formula & symmetry & functional & static refractive index n(0) & ε$_∞$ & n(589 nm) & optical anisotropy Δn in the long-wavelength limit & refractive-index anisotropy at 589 nm & direct absorption onset at α = 1 μm⁻¹ [eV] \\
\hline
AgP$_{15}$ & P$\bar{1}$, No. 2 & r2SCAN+rVV10 shifted to the HSE06 gap & 3.21 & 10.3 & 3.85 & 0.385 & 0.764 & 1.97 \\